First-principles data

At the HSE06 ΔSCF on r2SCAN+rVV10 geometries level, a B atom (bonded to 3 Cl, and to O of the surface) of intact adsorbed BCl3 on SiO2(101) (α-cristobalite, OSiMe3: 2.4 nm⁻², OH: 2.4 nm⁻²) (at a coverage of 0.61/nm²) (remark: not checked against measurements; one of several forms of this termination; at best metastable, as a reacted form is lower) shows a ΔEB(B 1s) relative to B bound to 3 Cl in BCl3(g) of -1.69 eV.
At the RPBE ΔSCF on r2SCAN+rVV10 geometries level, a B atom (in BH2; bonded to 2 H, and to O of the surface) of reacted B2H6 (split into B2H5 (on Mo and O) and H (on Mo)) on Mo(110), with half a layer of O in threefold hollows (2×1) (coverage 0.89 per nm²) (remark: not checked against measurements; other products may be lower) shows a chemical shift of the boron 1s binding energy relative to B with 4 H and one B as neighbours in B2H6 vapour after adding the work function of the surface without adsorbate of -2.12 eV.
At the PBEsol ΔSCF on r2SCAN+rVV10 geometries level, a B atom (in B2H5; bonded to 3 H and B, and to 2 Ni and Al of the surface) of reacted B2H6 (split into B2H5 (on Al and Ni) and H (on Ni)) on bare NiAl (110) substrate (at a coverage of 1.08/nm²) (remark: not checked against measurements; other products may be lower) shows a chemical shift of the boron 1s binding energy relative to B with 4 H and one B as neighbours in B2H6 vapour after adding the work function of the surface without adsorbate of -2.78 eV.
At the PBEsol ΔSCF on r2SCAN+rVV10 geometries level, a B atom (bonded to 3 Cl, and to Ru of the surface) of intact adsorbed BCl3 on Ru(0001) surface with a 1/4 ML p(2×2) oxygen adlayer in hcp hollow sites (at a coverage of 0.99/nm²) (remark: not checked against measurements; at best metastable, as a reacted form is lower) shows a B 1s BE shift from B with 3 bonded Cl neighbors in BCl3 vapor (WF of the adsorbate-free surface added) of -3.50 eV.
According to PBEsol ΔSCF on r2SCAN+rVV10 geometries, a B atom (bonded to 3 Cl, and to O of the surface) of intact adsorbed BCl3 on Ir(111)-(2×2) with 0.25 ML of O in fcc sites (at a coverage of 0.98/nm²) (remark: not checked against measurements; partly dissociated, with a bond stretched by over 18%; a bond of the surface opens) has a B 1s BE shift from B with 3 bonded Cl neighbors in BCl3 vapor (WF of the adsorbate-free surface added) of -3.02 eV.
At the HSE06 ΔSCF on r2SCAN geometries level, Zn on B's site in cubic BAs (F-43m) (charge -1, atom: B with 4 As at 2.05 to 2.08 Å, 3.4 Å from the defect) (remark: such values missed their lab check, which had only other elements) shows a B 1s core-electron binding energy shift (ΔCEBE) relative to the pristine lattice of -0.43 eV.
According to r2SCAN ΔSCF, Al-site B complexed with an interstitial H atom in 2H-AlN (charge +1, atom: B with 3 N at 1.52 to 1.53 Å, part of the defect) (remark: such values missed their lab check, which had only other elements) has a ΔEB(B 1s) relative to B_Al (q = 0) of 0.67 eV, an initial-state contribution to the B 1s core-level shift relative to substitutional B on the Al site in charge state 0 of 0.49 eV and a final-state relaxation contribution to the B 1s BE shift (reference: B on the Al sublattice at charge 0) of 0.18 eV.
At the PBEsol ΔSCF on r2SCAN+rVV10 geometries level, a B atom (in B2H5; bonded to 4 H and B) of reacted B2H6 (split into B2H5 (on O) and H (on Ga)) on a-InGaZnO4 (6.9 OH/nm²) (at a coverage of 0.86/nm²) (remark: not checked against measurements; one small patch, and a learned potential made the glass; the surface is metastable, as it has a lower form; other products may be lower) shows a ΔEB(B 1s) relative to B coordinated by 4 H and one B in B2H6 gas of -2.17 eV.
According to r2SCAN ΔSCF on r2SCAN+rVV10 geometries, a B atom (bonded to 3 F, and to O of the surface) of intact adsorbed BF3 on amorphous Al2O3 with 7.2 F per nm² (coverage 0.90 per nm²) (remark: not checked against measurements; one small patch, and a learned potential made the glass; the surface is metastable, as it has a lower form; a bond of the surface opens) has a ΔEB(B 1s) relative to B bound to 3 F in BF3(g) of -1.70 eV, an initial-state contribution to the boron 1s chemical shift from boron with 3 bonded fluorine neighbours in BF3 vapour of 0.36 eV and a core-hole screening part of the B 1s CLS relative to B coordinated to 3 F in an isolated BF3 molecule of -2.06 eV.
According to PBEsol ΔSCF on r2SCAN geometries, B on Si's site next to interstitial H in β-Si3N4 (P63/m) (charge 0, atom: B with 3 N at 1.47 to 1.52 Å, part of the defect) (remark: such values missed their lab check, which had only other elements) has a ΔEB(B 1s) relative to B_Si (q = -1) of 0.52 eV.
According to HSE06 ΔSCF on r2SCAN+rVV10 geometries, a B atom (in B2H6; bonded to 4 H) of reacted B2H6 (rearranged) on hydroxylated (-111) face of monoclinic-phase HfO2 bearing 2.3 terminal and 2.3 bridging OH groups per square nanometer (at a coverage of 0.76/nm²) (remark: not checked against measurements; other products may be lower) has a ΔEB(B 1s) relative to B coordinated by 4 H and one B in B2H6 gas of -2.92 eV.
According to RPBE ΔSCF on r2SCAN+rVV10 geometries, a B atom (in B2H5; bonded to 4 H and B) of reacted B2H6 (split into B2H5 (on Ni and Si) and H (on Si)) on clean NiSi(010) slab (Miller indices referred to the Pnma cell with b shortest) (at a coverage of 0.89/nm²) (remark: not checked against measurements; the thin slab distorts; the surface is metastable, as it has a lower form; other products may be lower) has a chemical shift of the boron 1s binding energy relative to B with 4 H and one B as neighbours in B2H6 vapour after adding the work function of the surface without adsorbate of -3.02 eV.